{"formula": "monoclinic SnPO3", "sg": "C2/m, monoclinic", "xc": "rev-vdW-DF2", "O-site bond distance averaged over the first neighbor shell [angstrom]": 1.558}